DFT results

When ordered Ti₀.₅Hf₀.₅Ge (P6̄m2) is calculated with DFT-PBEsol, the V/N is 17 Å³ per atom.

We ran revTPSS on Sb2O3 (P42/mcm) (remark: doubtful: it includes the strain energy of another functional's geometry) and found that its E_f is -1.1 eV atom⁻¹. As measured, Sb4O6 (solid I) has a formation enthalpy of -1417.1 kJ/mol (298 K).

We ran SevenNet-l3i5 (machine-learned potential) on BaGeTi (P4/nmm) (biaxially strained by +1.6% in the (001) plane, cell otherwise fixed) and found that its strain energy Es is 2.192 meV/atom and its half-trace of the in-plane stress tensor (compression negative) is 0.662 GPa.

When ordered InP₀.₂₅Sb₀.₇₅ (P4̄m2) is calculated with WC, the Hill-averaged shear modulus GH is 22.19 GPa, the modulus of elasticity (Hill average) is 57.55 GPa, the elastic modulus C11 is 81.60 GPa, the elastic modulus C12 is 23.91 GPa, the elastic modulus C13 is 36.97 GPa and the elastic modulus C33 is 66.02 GPa.

We ran LAK on CCrNbSi (R3m) (+2% isotropic strain within the (0001) plane) and found that its calculated bandgap energy is 0.0 eV.

We ran DFT-PBE on InGaPBi (R3m) (remark: without LO-TO splitting) and found that its highest optical phonon frequency at Γ is 304 cm-1.

When CoGa₅In₅La₂ (I4̄m2) (+0.5% isotropic strain within the (100) plane) is calculated with DFT-PBE, the calculated bandgap energy is 0.0 eV.

When heazlewoodite (nickel subsulphide) is calculated with DFT-PBEsol, the unit cell dimension a is 5.638 Å, the unit cell dimension c is 7.006 Å, the crystallographic density Dx is 6.204 g/cc and the average nearest-neighbour interatomic distance is 2.218 Å. In the lab, Ni3S2 (R32) shows a = 5.73 Å (α (low temperature, hR5)) and a density of 5.867 g/cm³ (heazlewoodite, at STP).

We ran DFT-PBE on LaO₆Sb₂Sc (R3m) and found that its crystallographic density Dx is 4.718 g/cc, its average nearest-neighbour interatomic distance is 2.048 Å, its unit cell dimension a is 6.216 Å, its unit cell dimension c is 16.51 Å and its first-shell ⟨d⟩ at the Sb site is 2.449 Å.

When MgMnO₆Ti₂ (R3) is calculated with PBE+U, the largest local magnetic moment (spin contribution) is 4.540 Bohr magnetons.

We ran DFT-PBEsol on AgEuHfO₆W (F4̄3m) and found that its net spin moment is 0.7 μB per atom.

We ran DFT (r2SCAN) on InAlSb2 (P3m1) (+2% uniaxial strain along [11-20], other dimensions held) and found that its calculated bandgap energy is 0.7 eV.